- NbLiCl$_6$ (R$\bar{3}$), temperature: 900, bands: hse06, carriers: holes, doping: 19: AMSET (r2SCAN's bands fitted to HSE06's, with spin-orbit coupling) relative contribution of polar optical phonons to hole scattering in the pure crystal at 900 K 96 %, 1/τ$_{POP}$ (holes, pure crystal, 900 K) 1341.6 per ps, p-type Seebeck coefficient S (10¹⁹ cm⁻³, 900 K, AMSET) 619 μV/K